First-principles data

formula, system, theory, remark, effective screening length [Å]
polar Pca2_1 ZrO2(001) slab between the Ti faces of two TiN(111) electrodes shorted together, "8 cation planes thick, rock-salt TiN strained to fit the film, abrupt single-domain model, polarization counted from cubic fluorite, with 1/2 F added for each outermost cation at its top interface, at the bottom electrode", r2SCAN+rVV10, "this method missed its lab check; a band edge is near the Fermi level in r2SCAN+rVV10, so carriers may spill into the film; includes any change in the interface's bonding", 0.055